C on O's site next to Y on Al's site in alpha-Al2O3 [R-3c] (charge +3, spin 1/2, about C1 symmetry, nucleus: O with 4 Al at 1.84 to 2.00 Å, 2.57 Å from the atom with the most spin) was studied in HSE06 hybrid DFT, where its p-projected spin magnetization within the atom's PAW sphere equals 0.024 electrons.